Computed values

The (10-10) surface of Cu5Si (P-62m) (15.2 Å film) was studied in DFT-LDA (remark: doubtful: it includes the strain energy of another functional's geometry), where its E_surf equals 1.84 J m⁻².